{"compound": "LaYNiCu", "space_group": "#38", "method": "PBEsol", "bulk modulus [GPa]": 65}
{"compound": "Ga5N2As2Sb", "space_group": "#160", "system": "+2% biaxial strain in the (0001) plane, other dimensions held", "method": "r²SCAN+D3(BJ)+SOC", "calculated band gap [eV]": 0.00}
{"compound": "RbInO2", "space_group": "#166", "method": "SevenNet-0 (machine-learned potential)", "elastic constant C44 [GPa]": 28.73, "Poisson's ratio (Hill average)": 0.296, "longitudinal speed of sound in a polycrystal [km/s]": 4.740, "transverse speed of sound in a polycrystal [km/s]": 2.552, "elastic Debye temperature [K]": 335.1}
{"compound": "AgScS2", "space_group": "#115", "method": "r2SCAN", "density [g/cm³]": 3.736, "mean distance to the nearest neighbour [Å]": 2.479, "lattice constant a [Å]": 4.116, "lattice constant c [Å]": 5.691, "mean distance from the Sc site to its 4 nearest neighbours [Å]": 2.455}
{"compound": "Rh2PdZn3", "space_group": "#123", "method": "PBEsol+DMFT", "largest lasting moment of a d shell in the paramagnet [μB]": 0.068, "largest instantaneous moment of a d shell [μB]": 1.042, "mass enhancement of the quasiparticles": 1.129}
{"compound": "CaSn2Se3", "space_group": "#164", "method": "PET-MAD-S 1.6 (machine-learned potential)", "elastic constant C44 [GPa]": 41.67, "Poisson's ratio (Hill average)": 0.267, "longitudinal speed of sound in a polycrystal [km/s]": 4.141, "transverse speed of sound in a polycrystal [km/s]": 2.336, "elastic Debye temperature [K]": 256.9}
{"compound": "InGa2N2As", "space_group": "#44", "system": "-0.75% biaxial strain in the (001) plane", "method": "HSE06", "volume [Å³/atom]": 15.8}
{"compound": "MnPb", "space_group": "#198", "method": "AM05", "calculated band gap [eV]": 0.00}
{"compound": "Pb3Ge2Se2Te3", "space_group": "R3m", "method": "r2SCAN", "volume [Å³/atom]": 30.1}
{"compound": "HfSn3S3Se5", "space_group": "#156", "method": "LDA", "volume [Å³/atom]": 23.4}
{"compound": "BaTa2O6", "space_group": "Pbam", "method": "LAK", "mean electron effective mass [m_e]": 3.30}
{"compound": "PdNiAs", "space_group": "#189", "method": "PBEsol+DMFT", "largest lasting moment of a d shell in the paramagnet [μB]": 0.062, "largest instantaneous moment of a d shell [μB]": 0.990, "mass enhancement of the quasiparticles": 1.218}
{"compound": "CsLi2BiBr6", "space_group": "#148", "method": "optB88-vdW", "volume [Å³/atom]": 35.2}
{"compound": "TiMo2S4Se2", "space_group": "#164", "method": "rVV10", "density of states within about 0.2 eV of the Fermi level [states/eV per atom]": 0.475, "shear modulus (Hill average) [GPa]": 29.04, "Young's modulus (Hill average) [GPa]": 72.01, "elastic constant C11 [GPa]": 138.9, "elastic constant C12 [GPa]": 14.59, "elastic constant C13 [GPa]": 24.50}
{"compound": "BaSr2Tl3S3Cl3", "space_group": "#8", "system": "-2% biaxial strain in the (001) plane", "method": "PBEsol", "remark": "without LO-TO splitting", "highest zone-center phonon frequency [cm-1]": 228}
{"compound": "VS (vanadium monosulfide)", "space_group": "#187", "method": "r2SCAN", "density [g/cm³]": 5.240, "mean distance to the nearest neighbour [Å]": 2.378, "lattice constant a [Å]": 3.144, "lattice constant c [Å]": 3.073, "mean distance from the V site to its 6 nearest neighbours [Å]": 2.378, "measured": "VS (phase not stated): density 4.89 g/cm³"}
{"compound": "Ir2Cd3", "space_group": "#164", "system": "on the lattice of Ir2In3", "method": "PBEsol", "lowest optical phonon at the zone centre (negative if imaginary) [cm⁻¹]": 76.74}
{"compound": "HfSn5Se12", "space_group": "C2", "method": "AM05", "hole mass (harmonic mean over directions) [m_e]": 1.473}
{"compound": "bcc SF6", "space_group": "Im-3m", "system": "at 8 GPa", "method": "PBEsol+D3(BJ)", "lowest optical phonon at the zone centre (negative if imaginary) [cm⁻¹]": -93.50}
{"compound": "LiMgBN2", "space_group": "#119", "method": "r2SCAN", "static dielectric constant": 5.3}
{"compound": "MgYAu2Cd2", "space_group": "#164", "method": "MS-PBEl", "density of states within about 0.2 eV of the Fermi level [states/eV per atom]": 0.442}
{"compound": "3R-copper aluminum oxide", "system": "-2% biaxial strain in the (11-20) plane", "method": "PBEsol", "lowest optical phonon at the zone centre (negative if imaginary) [cm⁻¹]": 147.1, "mean lattice thermal conductivity at 300 K [W/(m K)]": 67.68, "lattice thermal conductivity across the c axis at 300 K [W/(m K)]": 62.56, "lattice thermal conductivity along the c axis at 300 K [W/(m K)]": 77.92, "mean lattice thermal conductivity at 300 K with a single isotope of each element [W/(m K)]": 68.83, "measured": "unstrained CuAlO2 (delafossite, R-3m): thermal conductivity 3.5 W/(m K) (298 K, bulk material), thermal conductivity 3.5 W/(m K) (298 K)"}
{"compound": "KNaCa2Br6", "space_group": "#146", "method": "PBEsol", "static dielectric constant": 6.7}
{"compound": "CdHgZn2S4", "space_group": "#38", "method": "HSE06", "calculated smallest direct gap [eV]": 1.967}